{"compound": "AsBa8Pt3", "space_group": "P-3m1", "system": "wavelength: 633, thickness: 200", "method": "PBEsol, for the best-conducting or the mean polarisation", "remark": "above a zero of ε1 at 1.81 eV that is too damped to count", "energy of the lowest plasmon for the best-conducting or the mean polarisation [eV]": 8.46}
{"compound": "příbramite (CuSbSe2)", "space_group": "Pnma", "method": "HSE06", "theoretical least direct gap [eV]": 1.29}
{"compound": "HfPtSn", "space_group": "F-43m", "method": "r²SCAN", "remark": "without LO-TO splitting", "highest zone-center phonon [cm⁻¹]": 171}
{"compound": "InLiSiTe4", "space_group": "I-4", "method": "r2SCAN+rVV10", "volume [Å³ per atom]": 33}
{"compound": "AgBiS2", "space_group": "R-3m", "method": "HSE06", "theoretical least direct gap [eV]": 1.85}
{"compound": "Na3O4P", "space_group": "Pnma", "method": "r²SCAN", "static dielectric constant": 8}
{"compound": "LiNiO2", "space_group": "P21/c", "method": "r²SCAN", "remark": "the magnetic order is undecided", "magnetic moment [μB per atom]": 0.0}
{"compound": "RbS8W4", "space_group": "P-6m2", "method": "r2SCAN+rVV10", "formation energy [eV per atom]": -0.9}